ZrBi2F11 (Ibam) by r2SCAN -> electrons per atom (filled shells, Bi 6s) 1.7, band centre from the Fermi level (filled shells, Bi 6s) -7.36 eV, electrons per atom (filled shells, Bi 6p) 0.9, band centre from the Fermi level (filled shells, Bi 6p) -4.76 eV, electrons per atom (filled shells, Zr 4d) 1.4, band centre from the Fermi level (filled shells, Zr 4d) -4.23 eV
MnFe2Ge (F-43m) by r2SCAN -> electrons per atom (filled shells, Fe 3d) 6.8, band centre from the Fermi level (filled shells, Fe 3d) -2.61 eV, electrons per atom (filled shells, Mn 3d) 5.8, band centre from the Fermi level (filled shells, Mn 3d) -2.83 eV, electrons per atom (filled shells, Ge 4s) 1.5, band centre from the Fermi level (filled shells, Ge 4s) -10.18 eV
Sr2Ga5Ge3 (P-4m2) by r2SCAN -> electrons per atom (filled shells, Ga 4s) 1.2, band centre from the Fermi level (filled shells, Ga 4s) -6.50 eV, electrons per atom (filled shells, Ga 4p) 2.2, band centre from the Fermi level (filled shells, Ga 4p) -3.61 eV, electrons per atom (filled shells, Ge 4s) 1.4, band centre from the Fermi level (filled shells, Ge 4s) -8.81 eV
Pt5Fe4W (P4/mmm) by r2SCAN -> electrons per atom (filled shells, W 5d) 4.9, band centre from the Fermi level (filled shells, W 5d) -3.37 eV, electrons per atom (filled shells, Fe 3d) 6.5, band centre from the Fermi level (filled shells, Fe 3d) -3.30 eV, electrons per atom (filled shells, Pt 5d) 9.0, band centre from the Fermi level (filled shells, Pt 5d) -4.01 eV
Ni2Fe3SnP6O24 (R3) by r2SCAN+U -> electrons per atom (filled shells, Ni 3d) 8.2, band centre from the Fermi level (filled shells, Ni 3d) -2.88 eV, electrons per atom (filled shells, Fe 3d) 5.6, band centre from the Fermi level (filled shells, Fe 3d) -5.69 eV, electrons per atom (filled shells, Sn 5s) 0.6, band centre from the Fermi level (filled shells, Sn 5s) -8.58 eV
C22H16N2O8 (P-1) by r2SCAN+rVV10 -> electrons per atom (filled shells, C 2p) 2.6, band centre from the valence band top (filled shells, C 2p) -4.80 eV, electrons per atom (filled shells, H 1s) 0.6, band centre from the valence band top (filled shells, H 1s) -6.06 eV, electrons per atom (filled shells, O 2p) 4.7, band centre from the valence band top (filled shells, O 2p) -2.85 eV
K7Fe5S10 (C2/c) by r2SCAN+rVV10 -> electrons per atom (filled shells, K 3p) 6.0, band centre from the valence band top (filled shells, K 3p) -13.78 eV, electrons per atom (filled shells, Fe 3d) 6.3, band centre from the valence band top (filled shells, Fe 3d) -3.54 eV, electrons per atom (filled shells, S 3p) 5.1, band centre from the valence band top (filled shells, S 3p) -2.64 eV
SnPt9Sb2 (P2/m) by r2SCAN -> electrons per atom (filled shells, Pt 5d) 9.1, band centre from the Fermi level (filled shells, Pt 5d) -3.56 eV, electrons per atom (filled shells, Sn 5s) 1.4, band centre from the Fermi level (filled shells, Sn 5s) -8.59 eV, electrons per atom (filled shells, Sn 5p) 2.5, band centre from the Fermi level (filled shells, Sn 5p) -5.67 eV
Mo4W2VNb2 (C2/m) by r2SCAN -> electrons per atom (filled shells, Mo 4d) 5.2, band centre from the Fermi level (filled shells, Mo 4d) -2.56 eV
Ag3La5 (P63/mcm) by r2SCAN -> electrons per atom (filled shells, La 5d) 2.3, band centre from the Fermi level (filled shells, La 5d) -1.24 eV, electrons per atom (filled shells, La 4f) 0.1, band centre from the Fermi level (filled shells, La 4f) -1.24 eV, electrons per atom (filled shells, Ag 4d) 9.7, band centre from the Fermi level (filled shells, Ag 4d) -5.23 eV
Cs2PdC2O6 (C2/m) by r2SCAN -> electrons per atom (filled shells, Cs 5p) 6.0, band centre from the valence band top (filled shells, Cs 5p) -7.15 eV, electrons per atom (filled shells, Pd 4d) 8.6, band centre from the valence band top (filled shells, Pd 4d) -1.71 eV, electrons per atom (filled shells, C 2p) 1.4, band centre from the valence band top (filled shells, C 2p) -6.74 eV
PdIr3La8Te4 (R-3m) by r2SCAN+rVV10 -> electrons per atom (filled shells, La 5d) 2.0, band centre from the Fermi level (filled shells, La 5d) -2.67 eV, electrons per atom (filled shells, La 4f) 0.2, band centre from the Fermi level (filled shells, La 4f) -2.23 eV, electrons per atom (filled shells, Ir 5d) 8.1, band centre from the Fermi level (filled shells, Ir 5d) -2.50 eV
BaB2Se4 (I4/m) by r2SCAN -> electrons per atom (filled shells, Ba 5p) 6.0, band centre from the valence band top (filled shells, Ba 5p) -13.12 eV, electrons per atom (filled shells, B 2p) 2.3, electrons per atom (filled shells, Se 4p) 4.5, band centre from the valence band top (filled shells, Se 4p) -2.45 eV
triiron silicide (I4/mmm) by r2SCAN -> electrons per atom (filled shells, Fe 3d) 6.8, band centre from the Fermi level (filled shells, Fe 3d) -2.89 eV, electrons per atom (filled shells, Si 3p) 3.3, band centre from the Fermi level (filled shells, Si 3p) -4.73 eV
C3H8CuN2O4 (P21/c) by r2SCAN+rVV10 -> electrons per atom (filled shells, C 2p) 2.8, band centre from the valence band top (filled shells, C 2p) -5.49 eV, electrons per atom (filled shells, O 2p) 4.6, band centre from the valence band top (filled shells, O 2p) -4.35 eV
C9H3BCl4F2N2 (P-1) by r2SCAN+rVV10 -> electrons per atom (filled shells, C 2p) 2.6, band centre from the valence band top (filled shells, C 2p) -5.55 eV, electrons per atom (filled shells, H 1s) 0.7, band centre from the valence band top (filled shells, H 1s) -6.99 eV, electrons per atom (filled shells, B 2p) 1.1, band centre from the valence band top (filled shells, B 2p) -7.14 eV
CaMg2Pd (Cmcm) by r2SCAN -> electrons per atom (filled shells, Pd 4d) 9.7, band centre from the Fermi level (filled shells, Pd 4d) -3.18 eV
LaNiRhGaSn (P4/nmm) by r2SCAN -> electrons per atom (filled shells, Rh 4d) 8.4, band centre from the Fermi level (filled shells, Rh 4d) -2.43 eV, electrons per atom (filled shells, Ga 4s) 1.2, band centre from the Fermi level (filled shells, Ga 4s) -6.32 eV, electrons per atom (filled shells, Ga 4p) 2.2, band centre from the Fermi level (filled shells, Ga 4p) -2.67 eV
AlCaSiH (P3m1) by r2SCAN -> electrons per atom (filled shells, Al 3p) 2.2, band centre from the valence band top (filled shells, Al 3p) -4.17 eV, electrons per atom (filled shells, Si 3p) 3.7, band centre from the valence band top (filled shells, Si 3p) -2.20 eV, electrons per atom (filled shells, H 1s) 1.3, band centre from the valence band top (filled shells, H 1s) -5.04 eV
Pb3O2I2 (Pnma) by r2SCAN+rVV10 -> electrons per atom (filled shells, I 5p) 5.3, band centre from the valence band top (filled shells, I 5p) -1.61 eV
InZn2Sc6 (Immm) by r2SCAN -> electrons per atom (filled shells, In 5p) 3.1, band centre from the Fermi level (filled shells, In 5p) -1.97 eV
Pt2YSi (Pnma) by r2SCAN -> electrons per atom (filled shells, Y 4d) 2.1, band centre from the Fermi level (filled shells, Y 4d) -3.25 eV, electrons per atom (filled shells, Pt 5d) 9.0, band centre from the Fermi level (filled shells, Pt 5d) -3.91 eV, electrons per atom (filled shells, Si 3p) 2.9, band centre from the Fermi level (filled shells, Si 3p) -4.42 eV
CrGeNbO6 (P42nm) by r2SCAN+U -> electrons per atom (filled shells, Nb 4d) 2.4, band centre from the valence band top (filled shells, Nb 4d) -4.66 eV, electrons per atom (filled shells, O 2p) 4.9, band centre from the valence band top (filled shells, O 2p) -3.46 eV
Al2ZnCu4Fe (P4/mmm) by r2SCAN -> electrons per atom (filled shells, Fe 3d) 6.7, band centre from the Fermi level (filled shells, Fe 3d) -2.88 eV, electrons per atom (filled shells, Cu 3d) 9.7, band centre from the Fermi level (filled shells, Cu 3d) -3.80 eV, electrons per atom (filled shells, Zn 3d) 10, band centre from the Fermi level (filled shells, Zn 3d) -8.01 eV